YGaF₆ (space group Fm3̄m) by DFT (PBEsol) (remark: without LO-TO splitting) => highest-frequency Γ mode without LO–TO splitting 638 cm^-1
LaHf₂Ga₂ (space group I4/mmm) by PET-OMat-S (machine-learned potential) => G_Hill 27.23 GPa, E_VRH 72.92 GPa, elastic stiffness constant C11 96.01 GPa, elastic stiffness constant C12 54.54 GPa, elastic stiffness constant C13 66.70 GPa, elastic stiffness constant C33 123.0 GPa
Cu₂InGaSe₄ (space group I4̄) by evGW0@r²SCAN => calculated direct band gap 0.530 eV
Tl₂In₃P₃S₃ (space group Pm) by DD-RSH-CAM => calculated direct band gap 1.333 eV